Relaxed structures from a DFT study of N on Si's site at the C core of the Lomer edge dislocation in SiC (F-43m)

They can include metastable forms and reference structures, such as a clean host or a free molecule. Learned potentials proposed many of the starting structures, and made any amorphous part.

The defect in the dipole's cell (C280NSi279, net moment 1 μB), relaxed in r2SCAN:
560
Lattice="15.3561 -15.482 -1.5404 15.3562 15.482 1.5401 0 0 12.3218" pbc="T T T"
Si 15.263 -13.822 0.003
C 13.837 -12.66 0.007
C 16.935 -12.729 0.002
Si 15.737 -9.402 0.003
Si 18.821 -9.445 0
Si 12.725 -9.326 0.012
Si 9.728 -9.207 0.01
C 20.427 -8.355 -0.002
C 14.266 -8.269 0.005
C 17.306 -8.308 0.001
C 8.191 -8.193 0.006
C 11.267 -8.206 0.008
Si 6.649 -5.158 0.004
Si 9.726 -5.157 0.006
Si 12.734 -5.069 0.005
Si 15.73 -4.989 0.002
Si 18.821 -4.949 -0.002
Si 21.967 -4.879 -0.006
Si 25.121 -4.88 -0.008
C 8.187 -4.173 0.005
C 5.178 -4.056 0.003
C 11.197 -4.055 0.005
C 14.164 -3.905 0.003
C 17.215 -3.86 0
C 20.341 -3.79 -0.005
C 26.746 -3.789 -0.007
C 23.546 -3.692 -0.009
Si 7.035 -1.036 0.003
Si 9.336 -1.036 0.004
Si 4.168 -0.675 0.002
Si 12.2 -0.675 0.002
Si 1.11 -0.581 0.003
Si 15.252 -0.582 0.001
Si 18.353 -0.515 -0.002
Si 28.705 -0.515 0.001
Si 21.522 -0.37 -0.017
Si 25.498 -0.36 -0.009
C 15.056 -14.907 1.543
Si 14.054 -11.568 1.546
Si 17.11 -11.635 1.542
C 18.751 -10.563 1.54
C 15.651 -10.494 1.543
Si 8.189 -7.179 1.546
Si 11.271 -7.183 1.548
Si 14.284 -7.197 1.545
Si 17.322 -7.194 1.54
Si 20.433 -7.205 1.537
Si 23.543 -7.209 1.535
C 6.642 -6.174 1.544
C 9.734 -6.173 1.546
C 12.777 -6.116 1.546
C 15.785 -6.083 1.542
C 18.866 -6.076 1.538
C 21.988 -6.036 1.535
Si 8.187 -3.171 1.545
Si 5.249 -3.014 1.543
Si 11.125 -3.013 1.545
Si 14.043 -2.82 1.543
Si 17.1 -2.758 1.54
Si 20.261 -2.665 1.536
Si 26.825 -2.659 1.531
Si 23.546 -2.533 1.528
C 6.77 -2.046 1.544
C 9.603 -2.045 1.544
C 3.926 -1.758 1.542
C 12.447 -1.757 1.543
C 15.468 -1.67 1.541
C 18.565 -1.611 1.538
C 28.522 -1.611 1.54
C 21.781 -1.477 1.527
C 25.309 -1.465 1.529
Si 6.223 1.436 1.541
Si 10.146 1.436 1.542
Si 3.024 1.597 1.542
Si 13.338 1.598 1.541
Si 16.44 1.661 1.54
Si 27.546 1.739 1.55
Si 19.485 1.753 1.538
Si 22.35 2.052 1.505
C 8.185 2.411 1.54
C 4.765 2.655 1.541
C 11.602 2.655 1.54
C 14.778 2.755 1.54
C 17.849 2.824 1.539
C 20.779 3.027 1.534
Si 6.619 5.944 1.538
Si 9.754 5.944 1.537
Si 12.907 6.038 1.538
Si 15.991 6.082 1.539
Si 19.005 6.156 1.539
Si 22.016 6.267 1.543
C 8.186 7.109 1.536
C 11.301 7.128 1.536
C 14.422 7.175 1.538
C 17.464 7.213 1.54
C 20.472 7.268 1.54
Si 18.998 10.41 1.541
Si 12.909 10.534 1.536
Si 15.999 10.492 1.539
C 14.515 11.621 1.539
C 17.567 11.575 1.541
C 12.67 -10.371 1.555
C 26.196 2.976 1.647
C 23.724 3.213 1.586
N 24.85 2.3 1.806
Si 25.563 -0.298 3.023
C 24.449 1.233 3.003
Si 15.31 -13.821 3.084
C 13.914 -12.653 3.087
C 16.964 -12.726 3.083
Si 15.742 -9.399 3.083
Si 18.824 -9.444 3.08
Si 12.736 -9.314 3.095
Si 9.729 -9.196 3.097
C 20.429 -8.355 3.078
C 14.275 -8.263 3.088
C 17.31 -8.306 3.081
C 8.187 -8.189 3.088
C 11.271 -8.201 3.091
Si 6.649 -5.159 3.084
Si 9.726 -5.159 3.087
Si 12.735 -5.07 3.086
Si 15.732 -4.989 3.083
Si 18.822 -4.948 3.078
Si 21.968 -4.879 3.074
Si 25.119 -4.878 3.072
C 8.187 -4.174 3.085
C 5.178 -4.057 3.083
C 11.197 -4.056 3.086
C 14.165 -3.905 3.084
C 17.216 -3.861 3.08
C 20.342 -3.79 3.075
C 26.743 -3.785 3.071
C 23.544 -3.689 3.07
Si 7.036 -1.036 3.083
Si 9.338 -1.036 3.085
Si 4.172 -0.676 3.082
Si 12.203 -0.676 3.083
Si 1.119 -0.582 3.081
Si 15.262 -0.582 3.081
Si 18.38 -0.514 3.078
Si 28.733 -0.516 3.081
Si 21.612 -0.351 3.06
C 5.892 0.377 3.082
C 10.482 0.378 3.082
C 2.791 0.514 3.082
C 13.585 0.515 3.081
C 16.682 0.575 3.079
C 19.801 0.671 3.078
C 27.325 0.666 3.09
C 22.832 1.094 3.053
Si 8.186 3.577 3.079
Si 4.9 3.76 3.08
Si 11.472 3.761 3.079
Si 14.617 3.848 3.079
Si 17.673 3.913 3.078
Si 20.631 4.087 3.072
Si 26.47 4.111 3.121
Si 23.561 4.289 3.091
C 6.592 4.781 3.079
C 9.78 4.782 3.078
C 12.977 4.92 3.078
C 16.078 4.989 3.079
C 19.072 5.098 3.076
C 22.028 5.26 3.076
C 25.075 5.283 3.099
Si 11.297 8.278 3.076
Si 14.408 8.288 3.078
Si 17.448 8.284 3.079
Si 20.464 8.293 3.08
C 9.743 9.446 3.074
C 12.864 9.407 3.076
C 15.946 9.398 3.079
C 18.957 9.362 3.08
Si 14.63 12.724 3.078
Si 17.687 12.661 3.081
C 16.261 13.812 3.081
C 15.064 -14.907 4.623
Si 14.073 -11.563 4.628
Si 17.12 -11.632 4.623
C 18.757 -10.562 4.621
C 15.662 -10.49 4.625
C 12.682 -10.367 4.637
Si 8.187 -7.179 4.629
Si 11.273 -7.182 4.632
Si 14.286 -7.195 4.629
Si 17.323 -7.194 4.622
Si 20.434 -7.205 4.617
Si 23.543 -7.209 4.615
C 6.64 -6.174 4.626
C 9.734 -6.173 4.628
C 12.778 -6.115 4.628
C 15.787 -6.082 4.624
C 18.867 -6.076 4.618
C 21.988 -6.036 4.614
Si 8.187 -3.172 4.625
Si 5.25 -3.015 4.624
Si 11.125 -3.014 4.626
Si 14.043 -2.82 4.623
Si 17.1 -2.758 4.62
Si 20.263 -2.66 4.611
Si 26.822 -2.647 4.6
Si 23.545 -2.525 4.605
C 6.771 -2.046 4.624
C 9.604 -2.046 4.625
C 3.927 -1.758 4.622
C 12.448 -1.757 4.623
C 15.469 -1.67 4.621
C 18.566 -1.611 4.618
C 28.526 -1.61 4.618
C 21.784 -1.47 4.605
C 25.3 -1.431 4.58
Si 6.231 1.436 4.622
Si 10.145 1.436 4.622
Si 3.043 1.597 4.622
Si 13.334 1.598 4.621
Si 16.428 1.66 4.62
Si 19.455 1.755 4.618
Si 27.649 1.761 4.63
Si 22.279 2.094 4.603
Si 24.851 2.127 4.636
C 8.187 2.409 4.62
C 4.775 2.655 4.621
C 11.6 2.655 4.62
C 14.771 2.756 4.62
C 17.828 2.826 4.619
C 20.717 3.045 4.614
C 23.551 3.344 4.634
Si 6.62 5.944 4.618
Si 9.754 5.944 4.617
Si 12.906 6.038 4.618
Si 15.989 6.083 4.618
Si 19.002 6.157 4.616
Si 22.009 6.273 4.622
C 8.187 7.109 4.616
C 11.301 7.128 4.616
C 14.421 7.176 4.618
C 17.461 7.214 4.618
C 20.467 7.271 4.619
Si 18.997 10.41 4.621
Si 12.908 10.536 4.615
Si 15.999 10.492 4.619
C 14.514 11.622 4.618
C 17.566 11.575 4.621
C 26.402 3.066 4.657
C 26.741 -3.781 6.143
C 23.546 -3.688 6.146
Si 25.535 -0.356 6.143
C 22.729 1.071 6.143
C 24.359 1.072 6.133
Si 15.31 -13.821 6.164
C 13.912 -12.654 6.166
C 16.964 -12.726 6.163
Si 15.744 -9.398 6.166
Si 18.825 -9.444 6.161
Si 12.736 -9.318 6.178
Si 9.73 -9.202 6.175
C 20.43 -8.354 6.158
C 14.275 -8.264 6.171
C 17.311 -8.306 6.163
C 8.187 -8.192 6.17
C 11.271 -8.204 6.173
Si 6.649 -5.161 6.167
Si 9.725 -5.16 6.169
Si 12.735 -5.07 6.168
Si 15.731 -4.99 6.165
Si 18.822 -4.948 6.157
Si 21.968 -4.878 6.152
Si 25.12 -4.877 6.15
C 8.187 -4.175 6.166
C 5.178 -4.058 6.165
C 11.197 -4.057 6.167
C 14.165 -3.905 6.165
C 17.216 -3.861 6.161
C 20.342 -3.788 6.152
Si 7.037 -1.037 6.164
Si 9.337 -1.037 6.165
Si 4.175 -0.677 6.162
Si 12.2 -0.676 6.163
Si 1.123 -0.584 6.162
Si 15.254 -0.582 6.161
Si 18.359 -0.516 6.159
Si 28.73 -0.516 6.161
Si 21.555 -0.362 6.15
C 5.894 0.378 6.162
C 10.48 0.378 6.162
C 2.796 0.514 6.162
C 13.58 0.515 6.161
C 16.669 0.575 6.16
C 19.767 0.671 6.158
C 27.324 0.674 6.163
Si 8.187 3.577 6.16
Si 4.905 3.761 6.161
Si 11.47 3.761 6.16
Si 14.612 3.849 6.159
Si 17.663 3.916 6.159
Si 20.615 4.1 6.156
Si 26.485 4.113 6.188
Si 23.546 4.303 6.172
C 6.595 4.782 6.159
C 9.78 4.782 6.158
C 12.974 4.92 6.159
C 16.072 4.991 6.159
C 19.059 5.106 6.158
C 22.014 5.276 6.166
C 25.078 5.279 6.175
Si 11.296 8.278 6.155
Si 14.407 8.289 6.157
Si 17.446 8.284 6.159
Si 20.461 8.293 6.162
C 9.742 9.446 6.153
C 12.863 9.408 6.155
C 15.945 9.398 6.159
C 18.956 9.362 6.161
Si 14.632 12.723 6.16
Si 17.689 12.659 6.162
C 16.264 13.811 6.161
C 15.061 -14.908 7.702
Si 14.065 -11.569 7.709
Si 17.116 -11.634 7.703
C 18.754 -10.562 7.702
C 15.657 -10.493 7.706
C 12.668 -10.381 7.717
Si 8.187 -7.184 7.712
Si 11.271 -7.186 7.713
Si 14.281 -7.2 7.713
Si 17.321 -7.195 7.703
Si 20.433 -7.205 7.698
Si 23.543 -7.209 7.695
C 6.642 -6.176 7.709
C 9.733 -6.175 7.71
C 12.776 -6.117 7.71
C 15.783 -6.085 7.707
C 18.865 -6.076 7.699
C 21.988 -6.036 7.694
Si 8.187 -3.171 7.706
Si 5.25 -3.015 7.704
Si 11.124 -3.014 7.706
Si 14.041 -2.82 7.704
Si 17.097 -2.759 7.701
Si 20.257 -2.667 7.694
Si 26.829 -2.667 7.689
Si 23.545 -2.538 7.689
C 6.771 -2.046 7.704
C 9.603 -2.046 7.705
C 3.928 -1.758 7.703
C 12.446 -1.757 7.704
C 15.466 -1.67 7.702
C 18.56 -1.613 7.698
C 28.526 -1.613 7.698
C 21.772 -1.481 7.689
C 25.315 -1.482 7.68
Si 6.231 1.436 7.702
Si 10.142 1.436 7.702
Si 3.044 1.597 7.703
Si 13.33 1.598 7.701
Si 16.42 1.661 7.7
Si 19.441 1.757 7.697
Si 27.645 1.757 7.706
Si 22.256 2.087 7.687
Si 24.832 2.088 7.677
C 8.186 2.409 7.701
C 4.776 2.655 7.702
C 11.597 2.656 7.701
C 14.765 2.757 7.7
C 17.818 2.829 7.699
C 20.702 3.048 7.695
C 26.385 3.049 7.714
C 23.544 3.325 7.697
Si 6.621 5.944 7.699
Si 9.753 5.944 7.698
Si 12.905 6.039 7.698
Si 15.986 6.084 7.699
Si 18.995 6.162 7.699
Si 22.003 6.277 7.708
C 8.187 7.109 7.696
C 11.3 7.128 7.696
C 14.419 7.177 7.698
C 17.457 7.217 7.7
C 20.462 7.275 7.705
Si 18.999 10.407 7.704
Si 12.907 10.538 7.692
Si 16 10.491 7.7
C 14.516 11.621 7.699
C 17.568 11.573 7.702
Si 15.299 -13.824 9.244
C 13.898 -12.66 9.247
C 16.957 -12.728 9.243
Si 15.736 -9.403 9.248
Si 18.821 -9.445 9.242
C 20.427 -8.355 9.239
C 17.305 -8.308 9.244
Si 6.649 -5.159 9.247
Si 9.725 -5.158 9.248
Si 12.734 -5.069 9.248
Si 15.729 -4.989 9.245
Si 18.819 -4.95 9.239
Si 21.966 -4.881 9.234
Si 25.121 -4.881 9.232
C 8.187 -4.173 9.246
C 5.178 -4.056 9.245
C 11.196 -4.055 9.247
C 14.164 -3.905 9.245
C 17.214 -3.861 9.241
C 20.338 -3.793 9.234
C 26.749 -3.795 9.229
C 23.543 -3.696 9.229
Si 7.036 -1.036 9.244
Si 9.336 -1.036 9.245
Si 4.173 -0.676 9.243
Si 12.198 -0.675 9.243
Si 1.121 -0.584 9.243
Si 15.251 -0.582 9.242
Si 18.355 -0.517 9.239
Si 28.727 -0.518 9.24
Si 21.55 -0.367 9.23
Si 25.531 -0.373 9.225
C 5.893 0.378 9.243
C 10.479 0.378 9.243
C 2.794 0.515 9.243
C 13.578 0.516 9.242
C 16.666 0.576 9.24
C 19.762 0.671 9.236
C 27.32 0.668 9.24
C 22.727 1.063 9.215
C 24.356 1.058 9.186
Si 8.186 3.577 9.241
Si 4.903 3.761 9.242
Si 11.469 3.761 9.24
Si 14.61 3.85 9.24
Si 17.659 3.917 9.239
Si 20.608 4.101 9.235
Si 23.544 4.285 9.24
C 6.593 4.782 9.24
C 9.779 4.782 9.239
C 12.973 4.921 9.239
C 16.069 4.992 9.24
C 19.055 5.108 9.239
C 22.015 5.267 9.246
Si 11.296 8.278 9.235
Si 14.407 8.289 9.238
Si 17.448 8.283 9.243
C 9.743 9.446 9.232
C 12.864 9.408 9.233
C 15.946 9.398 9.241
C 18.959 9.358 9.247
Si 14.634 12.722 9.24
Si 17.69 12.659 9.243
C 16.265 13.81 9.242
Si 12.718 -9.337 9.264
Si 9.728 -9.214 9.253
C 14.261 -8.277 9.255
C 8.19 -8.199 9.252
C 11.265 -8.21 9.253
Si 26.469 4.092 9.261
C 25.072 5.268 9.251
Si 20.465 8.288 9.251
Si 24.808 2.058 10.744
C 15.043 -14.908 10.784
Si 14.044 -11.578 10.79
Si 17.105 -11.636 10.784
C 18.748 -10.564 10.782
C 15.643 -10.498 10.787
C 12.637 -10.409 10.813
Si 8.189 -7.181 10.788
Si 11.27 -7.185 10.79
Si 14.281 -7.199 10.789
Si 17.32 -7.195 10.783
Si 20.432 -7.205 10.779
Si 23.543 -7.209 10.777
C 6.643 -6.174 10.786
C 9.734 -6.173 10.788
C 12.775 -6.117 10.788
C 15.783 -6.084 10.785
C 18.864 -6.076 10.78
C 21.987 -6.037 10.776
Si 8.186 -3.17 10.786
Si 5.249 -3.013 10.785
Si 11.124 -3.013 10.786
Si 14.041 -2.82 10.784
Si 17.096 -2.759 10.781
Si 20.256 -2.67 10.773
Si 26.828 -2.67 10.769
Si 23.548 -2.538 10.768
C 6.77 -2.045 10.785
C 9.602 -2.045 10.786
C 3.926 -1.757 10.784
C 12.446 -1.756 10.784
C 15.465 -1.669 10.782
C 18.559 -1.612 10.779
C 28.521 -1.612 10.78
C 21.768 -1.485 10.768
C 25.317 -1.494 10.761
Si 6.228 1.436 10.783
Si 10.142 1.436 10.783
Si 3.038 1.597 10.783
Si 13.33 1.598 10.782
Si 16.419 1.661 10.78
Si 27.628 1.746 10.788
Si 19.438 1.756 10.776
Si 22.243 2.084 10.754
C 8.185 2.41 10.782
C 4.772 2.655 10.782
C 11.597 2.656 10.781
C 14.765 2.757 10.781
C 17.817 2.828 10.779
C 20.696 3.048 10.771
C 26.361 3.028 10.799
C 23.54 3.312 10.769
Si 6.619 5.944 10.78
Si 9.753 5.945 10.779
Si 12.906 6.039 10.779
Si 15.989 6.083 10.781
Si 19.003 6.155 10.785
Si 22.021 6.251 10.8
C 8.186 7.11 10.777
C 11.3 7.128 10.777
C 14.421 7.177 10.779
C 17.463 7.213 10.783
C 20.477 7.258 10.794
Si 18.998 10.41 10.785
Si 12.91 10.532 10.775
Si 16 10.492 10.782
C 14.516 11.621 10.781
C 17.567 11.575 10.783
C 24.217 0.912 12.088
C 5.889 0.378 12.323
C 10.48 0.378 12.324
C 2.785 0.514 12.323
C 13.58 0.515 12.322
C 16.668 0.575 12.32
C 19.76 0.669 12.317
C 27.278 0.662 12.323
C 22.719 1.04 12.262
Si 8.185 3.577 12.321
Si 4.898 3.76 12.322
Si 11.471 3.761 12.321
Si 14.616 3.849 12.321
Si 17.672 3.913 12.321
Si 20.631 4.082 12.323
Si 23.591 4.225 12.337
C 6.591 4.782 12.32
C 9.779 4.782 12.32
C 12.976 4.92 12.32
C 16.078 4.989 12.321
C 19.074 5.097 12.324
C 25.072 5.263 12.333
Si 11.297 8.277 12.317
Si 14.408 8.288 12.32
Si 17.449 8.283 12.322
Si 20.465 8.292 12.326
C 9.743 9.445 12.315
C 12.865 9.406 12.318
C 15.947 9.398 12.321
C 18.958 9.361 12.324
Si 14.63 12.725 12.322
Si 17.687 12.662 12.323
C 16.262 13.812 12.323
Si 26.425 4.046 12.365
C 22.054 5.223 12.351
